Simulation summary

chromium aluminum carbide(11$\bar{2}$0) in R3m, No. 160, 4.2 Å thick film; DFT-PBEsol; density of states within about 0.2 eV of the Fermi level: 0.685 states/eV per atom; spin polarisation near the Fermi level: 11.98 %; largest spin moment on one atom: 1.330 μB
SnTiNb$_2$S$_8$ (tin titanium niobium sulfide) in C2, No. 5; HSE06+D3(BJ); formation energy: -1.07 eV per atom
CrRu$_2$Sn intermetallic in R$\bar{3}$m, No. 166; WC (remark: doubtful: the average over energy may be far from the value at the Fermi level itself, and can even change the other way); density of states within about 0.4 eV of the Fermi level: 0.500 states/eV per atom
NbPt2Se3Te3 in Cm; HLE17; density of states within about 0.4 eV of the Fermi level: 0.594 states/eV per atom